Simulation summary

PBEsol+DMFT gives ZrNbMn₂ in P4/mmm, tetragonal a computed band gap of 0.00 eV.